r2SCAN+rVV10 with HSE06 band edges predicts that V_Se in orthorhombic silver tin selenide Ag2SnSe3 (Imm2) (site 4d at 0 0.17 0.25, in the growth that favours it most) (remark: further charges may be stable) has a formation energy (E_F = E_g/2) of 1.19 eV. r2SCAN with HSE06 band edges predicts that H_i in ABW-type RbAlSiO4 (in the growth that favours it most) has a formation energy (E_F = E_g/2) of 1.65 eV.